DFT results

With DFT (r2SCAN), we obtain for Rh2Ni2Mg3In (Fmmm) (-3% isotropic strain within the (100) plane) a volume per atom of 14 A^3/atom.

Calculations on SrCa2LaNi (P4/mmm) with r2SCAN+rVV10 yield a volume per atom of 36 A^3/atom.